Simulation summary

Crystal  Space group  System  Functional  Remark  Result
TiRuP  P-62m  (11-21) surface  PET-MAD (on structures that it relaxed, not DFT)  -  Ea(N2(g) dissociative adsorption, MLIP//MLIP) 0.13 eV; N2 dissociation barrier from the adsorbed state, with energies and relaxed structures from a machine-learned interatomic potential 0.71 eV
Zr2OsPdAs2  P21/m  (001) surface  PET-MAD, on structures that it relaxed and DFT didn't  on (001), nearest to Pd and Zr  Ea(N2(g) dissociative adsorption, MLIP//MLIP) 1.29 eV; N2 dissociation barrier from the adsorbed state, with energies and relaxed structures from a machine-learned interatomic potential 2.06 eV; transition-state energy ETS for dissociative adsorption of N2 (ML force field for both relaxation and energies) 1.29 eV